Computed values

When the bimolecular gas-phase exchange VOCl3 + Zn(C2H5)2 → VO(C2H5)Cl2 + Zn(C2H5)Cl is calculated with ωB97M-V//ωB97X-D3(BJ), the Eckart tunneling coefficient of the highest-lying transition state at 100 °C is 1, the Eckart tunneling coefficient of the highest-lying transition state at 200 °C is 1, the Eckart tunneling coefficient of the highest-lying transition state at 300 °C is 1 and the Eckart tunneling coefficient of the highest-lying transition state at 400 °C is 1.
When gaseous VBr3 (name: vanadium tribromide) is calculated with r2SCAN-D4//ωB97X-D3(BJ) (remark: the singlet is spin-contaminated, so the true gap is probably about twice this), the E(singlet) − E(triplet) is 0.37 eV.
We ran HSE06 on N on O's site in monoclinic HfO2 in P21/c (on the O site with 3 Hf neighbours at a mean 2.08 Å, net spin 1 μB at charge +2 and 0 μB at charge +1, in a metastable form at charge +1) (remark: it has rearranged away from the named sites; one charge is never the lowest (negative U); such barriers missed their lab check, and real ones can be far lower) and found that its classical activation energy for electron capture at charge +2, from the CC diagram is 2.49 eV and its Marcus electron-capture barrier, q = +2 is 0.74 eV.
When an ordered monolayer of the thiol C2H6S (R-SH → RS* + H*, R = ethyl, H* on a surface anion) on clean (111) facet of Cu2O is calculated with optB88-vdW on rev-vdW-DF2 geometries (remark: this kind of calculation missed its lab check; a non-stoichiometric surface may be more stable; at one density or more, the molecules pull a cation off the surface, and may etch it; at one density or more, includes a rearrangement of the surface), the energetically most favourable coverage on a per-molecule basis, of 3.23 and 4.84 is 3.23 molecules/nm².
We ran B3LYP-D4/C-PCM on the fifth intermediate in the aqueous cleavage of the Si-N bond of Si(NH2)2F-N(SiH3)2 (a cluster model of silicon nitride) by acid hydrolysis with H3O⁺ (3 further explicit waters, etchant at 1 mol/L, associative path; at this point: adduct) and found that its length of the Si–N bond to the leaving group is 1.997 Å.
We ran ωB97M-V//r2SCAN+rVV10 on tetrakis(dimethylamido)hafnium adsorbed on a full inhibitor layer of butyl(dimethylamino)dimethylsilane (bound by SiMe2(nBu)(NMe2) + H* → SiC6H15* + C2H7N; 2.1 per nm²), less one molecule per cell, on amorphous SiO2 with 4.1×10¹⁴ OH/cm² (1.45 nm² periodic slab model) (remark: not checked against measurements; one patch of a glass that a learned potential made; the slab has a lower form) and found that its adsorption energy of the intact molecule, negative when bound is -1.15 eV.
When Cl atom elimination from CoH2Cl upon gas-phase electron capture to leave the CoH2⁻ anion is calculated with CCSD(T)//ωB97X-D3(BJ) (remark: not checked against measurements; some of this molecule's thresholds have a large triples correction; a ground state's spin is unsure; a species has a lower, rearranged form), the thermodynamic threshold energy at 0 K is 1.24 eV.
We ran r2SCAN+rVV10//rev-vdW-DF2 on CH3CH(CH2)NC(CH2)NC(CH3)CH3* dissociation into CH3CH(CH2)NC(CH2)N* and CH3CCH3* on the Ni/Si-terminated NiSi(111) surface (remark: not checked against measurements; the surface itself rearranges) and found that its energy change of the surface reaction, each species adsorbed on its own is -0.49 eV.
When a Pd interstitial in alpha-tin monoxide in P4/nmm is calculated with HSE06, the nearest-neighbour Pd–Sn distance, charge state 0 is 2.49 Å.
When an O atom (bonded to 2 In and 2 Ga; 2.77 Å from the defect) at an O vacancy holding one H (charge +1; as H on metal; the missing O was bonded to 3 In and 1 Zn; nearest metals In at 2.1 Å, In at 2.3 Å, Zn at 2.3 Å, In at 2.4 Å and Zn at 3.2 Å) in a-In–Ga–Zn–O with cation ratio In:Ga:Zn = 4:2:3 is calculated with r2SCAN (remark: not checked against measurements; a learned potential made the glass; without the cell's charged background, about 0.2 eV higher per unit of positive charge; with the core hole its sign may differ), the initial-state oxygen 1s core-electron binding energy minus its mean value in the film without defects is 0.40 eV and the O 1s binding energy shift in the initial-state approximation, relative to the same atom without the defect is 0.21 eV.
When the reaction Mo(NH2)Br* → MoBr* + NH2* on Mo/N-terminated β-Mo2N(001) is calculated with rev-vdW-DF2 (remark: this method missed its lab check; the program warned about an electronic state), the intrinsic activation energy of the surface step, from the adsorbed reactant is 1.16 eV.
When gaseous ZrCl2(NMe2) (name: dichloro(dimethylamido)zirconium) is calculated with binary-encounter-Bethe (BEB) theory on Hartree-Fock orbitals with an ωB97M-V threshold (remark: not checked against measurements; Hartree-Fock's electronic state may differ from DFT's), the electron-impact TICS at 8 eV is 0.176 Å², the electron-impact TICS at 10 eV is 0.503 Å², the electron-impact TICS at 12 eV is 0.981 Å², the electron-impact TICS at 15 eV is 2.87 Å², the electron-impact TICS at 20 eV is 6.95 Å² and the electron-impact TICS at 30 eV is 12.5 Å².
We ran RPBE on Mo located at the Σ5 (001) twist grain boundary of fcc Rh (area per solute atom of 0.72 nm²) (remark: only its sign in r2SCAN was checked against measurements) and found that its change in Griffith work of interfacial separation per solute atom (Rice-Wang, negative if embrittling), solute at the energetically preferred site on either fracture surface is -0.19 eV.
When near-interface Si dangling bond (back bonds: 2 Si, 1 O) in Al2O3 on Si(001) (0.6 Å into the Si from interface 1, the upper (001) face of Si against Al2O3, total charge +1, reaction: Si-H + H on an anion → bare Si + H2) is calculated with HISS (remark: one path at one site in one model; the same calculation in HSE06 missed its lab check), the Ea (forward) is 1.37 eV.
When the sublimation Ga2(C2H4S2)2(Me)2(s) → Ga2(C2H4S2)2(Me)2(g) (C2H4S2 has SMILES [S-]CC[S-]) (molecular solid, space group: P-1, formula units per primitive cell: 1) is calculated with rev-vdW-DF2 (remark: this method missed its lab check on differences between like compounds; a free molecule has an imaginary mode; this functional's sublimation energies depend on the pseudopotentials), the E_sub (no ZPE or thermal corrections) is 137.4 kJ mol⁻¹, the molar sublimation enthalpy Δ_subH_m(298 K) is 130.6 kJ mol⁻¹, the rigid-molecule static sublimation energy (in-crystal molecular geometry) is 139.0 kJ mol⁻¹ and the energy change on relaxing an isolated molecule from its crystal geometry is -1.6 kJ mol⁻¹.
When an O atom (bonded to 3 In and 1 Zn at 1.99 to 2.27 Å) in a-In–Ga–Zn–O with cation ratio In:Ga:Zn = 5:1:3 (sample 1, generated by quenching, no defect introduced) is calculated with HSE06 on r2SCAN geometries (remark: such values missed their lab check; a learned potential made the glass), the ¹⁷O quadrupole coupling constant (C_Q) is -2.49 MHz.
We ran rev-vdW-DF2 on r2SCAN+rVV10 geometries on one H2O molecule in phosphosilicate glass (PSG) with P:Si = 1:8 (Si32P4O74 model) (deepest energy well in a single cell, centered 2.53 Å from the closest atom of the undisturbed matrix, with a closest contact of 1.72 Å between H and O) (remark: not checked against measurements; the glass is a bond-switching model) and found that its incorporation energy relative to the isolated gas species (negative if bound) is -0.53 eV.
When the elementary step MoO2(C2H4)F* + * → MoO2F* + C2H4* on Mo(110) is calculated with harmonic transition-state theory on optB88-vdW//rev-vdW-DF2 (remark: the same calculation in rev-vdW-DF2 missed its lab check on barriers), the log10 of the rate constant of the forward reaction in s⁻¹ at 200 °C is 8.1, the log10 of the rate constant of the forward reaction in s⁻¹ at 300 °C is 9.1, the log10 of the rate constant of the forward reaction in s⁻¹ at 400 °C is 9.7 and the log10 of the reverse rate constant in s⁻¹ at 300 °C, per site at unit coverages is 6.0.
When the electron-attachment-induced cleavage of vapor-phase AsH2(NH2) into neutral AsH(NH2) and the atomic hydrogen anion is calculated with B2GP-PLYP-D3(BJ)//ωB97X-D3(BJ) (remark: not checked against measurements), the thermodynamic threshold energy at 0 K is 2.29 eV.
When the gas-phase dissociation CF3COF → CF2CFO + F (parent molecule: trifluoroacetyl fluoride) is calculated with ωB97M-V//ωB97X-D3(BJ) (remark: not checked against measurements), the bond cleavage energy at 0 K is 4.92 eV.
When the gas-phase dissociative ionization e⁻ + Si(OMe)3(OPh) → Si(OMe)2(OPh)⁺ + OCH3 + 2 e⁻ is calculated with r2SCAN-D4//ωB97X-D3(BJ) (remark: not checked against measurements), the thermodynamic threshold energy at 0 K is 11.27 eV.
We ran CCSD(T)//ωB97X-D3(BJ) on the gas-phase EI fragmentation pathway GeHCl + e⁻ → GeH + Cl⁺ + 2e⁻ (remark: not checked against measurements) and found that its thermodynamic threshold energy at 0 K is 16.88 eV.
We ran r2SCAN+rVV10 on the etch step (*N)3Si(NH2) + HF(g) → (*N)2SiF(NH2) + *NH (HF breaking the Si-N back bond, with a neighbouring group of the surface as the proton's relay) on NH2/NH-terminated a-Si3N4 (4.3 NH2 nm⁻², 4.3 NH nm⁻²) (initial d(Si-N) = 1.73, 1.73, 1.79, 1.79 Å at the reacting Si, 1.79 Å bond broken, cell area 1.16 nm²) (remark: one patch of a glass that a learned potential made; one site of one small amorphous model; the surface is metastable, as it has a lower form) and found that its ΔZPE‡ (relative to the adsorbed state) is 0.04 eV, its zero-point energy correction to the TS energy with respect to the isolated reactants is 0.10 eV and its ZPE correction to E_ads (before reaction) is 0.07 eV.
When the gas-phase electron-impact dissociative ionization e + BH(AsH3) → B(AsH3)⁺ + H + 2e is calculated with r2SCAN-D4//ωB97X-D3(BJ) (remark: not checked against measurements; a ground state's spin is unsure; a species has a lower, rearranged form; the neutral has a lower form), the thermodynamic threshold energy at 0 K is 10.92 eV.
We ran harmonic transition-state theory on optB88-vdW//rev-vdW-DF2 on dissociation of adsorbed SiI2 into adsorbed SiI and an adsorbed I atom on Ni-terminated δ-Ni2Si(100) (axes b < a < c) (remark: the same calculation in rev-vdW-DF2 missed its lab check on barriers; a bond is so stretched that an adsorbate may be little more than its pieces; the saddle has no imaginary mode on a rigid slab) and found that its log10 of the rate constant of the forward reaction in s⁻¹ at 200 °C is 11.8, its log10 of the rate constant of the forward reaction in s⁻¹ at 300 °C is 11.9, its log10 of the rate constant of the forward reaction in s⁻¹ at 400 °C is 11.9 and its log10 of the reverse rate constant in s⁻¹ at 300 °C, per site at unit coverages is 9.2.
We ran TASK on r2SCAN geometries on monoclinic β-Ga2O3 (C2/m) with 1.67% of the Ga atoms replaced by Ta (6.3×10²⁰ cm⁻³) (charge-neutral periodic doping, site bonded to 6 oxygen atoms, cell fixed to the undoped r2SCAN lattice, no spin-orbit interaction) (remark: not checked against measurements) and found that its electron Fermi energy (EF − Ec) with the donors replaced by host atoms and their electrons compensated by jellium is 0.776 eV.
When a Zn atom (neighbours O at 1.85, 1.88, 2.08 and 2.09 Å; nearest metal In at 3.10 Å; 2.75 Å from the defect) at interstitial H (charge +1; as a hydroxyl; nearest metals In at 2.4 Å, In at 2.6 Å, Zn at 2.8 Å, Zn at 2.8 Å and Ga at 2.8 Å) in non-crystalline InGaZnO4 formed by cooling at 270 kelvin per picosecond is calculated with LAK ΔSCF on r2SCAN geometries (remark: not checked against measurements; a learned potential made the glass; without the cell's charged background, about 0.2 eV higher per unit of positive charge), the Zn 2p core-level shift (CLS) from the mean Zn binding energy in the pristine film is -0.08 eV.
When slip by 1/6[11-2] on (111) in cubic aluminum arsenide (AlAs) in F-43m (glide set, free-hole concentration of 10×10²⁰ cm⁻³) is calculated with HSE06 on r2SCAN geometries (remark: not checked against measurements), the γ_usf with in-plane atomic positions held fixed and relaxation along the plane normal is 987 mJ/m² and the γ-surface energy at the full slip vector, atoms relaxed only perpendicular to the slip plane is 18.4 mJ/m².
We ran ωB97M-V//ωB97X-D3(BJ) on the gas-phase dissociative ionization e⁻ + LaOBr → LaO⁺ + Br + 2 e⁻ (remark: not checked against measurements) and found that its thermodynamic threshold energy at 0 K is 9.44 eV.
We ran transition-state theory on HSE06-D3(BJ)//r2SCAN+rVV10 on the reaction Al (adatom) + Si (top layer) → Al (top layer) + Si (adatom) (an adatom's exchange into the top layer) on clean strained Si(001)-(2×1), ε∥ = +3.0% (2.51 nm² simulation cell) (remark: not checked against measurements; a bare dimer is flat rather than buckled in some state; its electronic state is in doubt; on this stretched face a flat dimer may be lower) and found that its log10 of the rate coefficient for crossing the barrier, in s⁻¹, at 400 °C is 6.9, its log10 of the rate coefficient for crossing the barrier, in s⁻¹, at 600 °C is 8.3, its log10 of the rate coefficient for crossing the barrier, in s⁻¹, at 800 °C is 9.2 and its log10 of the rate coefficient for crossing the barrier, in s⁻¹, at 1000 °C is 9.8.
We ran DD-PBE0 on the O-site Cl dopant in amorphous InGaZnO (In/Ga/Zn = 2/1/1) (on a threefold-coordinated O site with Ga (1.83, 1.84 Å) and Zn (2.03 Å) neighbors in the pristine host) (remark: a learned potential made the glass; not checked against measurements; one site in one model) and found that its reaction energy for filling the oxygen vacancy with ½Cl2 (charge state 0 → +1, Fermi level at the CBM, negative if favorable) is -1.17 eV and its reaction energy for filling the oxygen vacancy with ½Cl2 (charge state +2 → +1, Fermi level at the CBM, negative if favorable) is -1.11 eV.
We ran harmonic transition-state theory on optB88-vdW//rev-vdW-DF2 on the reaction Al(CH3)(Cp)* → Al(CH3)* + (Cp)* on Al-terminated γ-TiAl(110) (remark: the same calculation in rev-vdW-DF2 missed its lab check on barriers) and found that its log10 of the rate constant of the forward reaction in s⁻¹ at 200 °C is 10.1, its log10 of the rate constant of the forward reaction in s⁻¹ at 300 °C is 10.6, its log10 of the rate constant of the forward reaction in s⁻¹ at 400 °C is 11.0 and its log10 of the reverse rate constant in s⁻¹ at 300 °C, per site at unit coverages is 7.1.